Simulation summary

hexagonal boron nitride with substitutional carbon at sites B(-2,0), B(0,0), N(-1,-1) and N(0,-1); r2SCAN Berry phase and orbital centroids; dipole moment change on excitation 21.0 D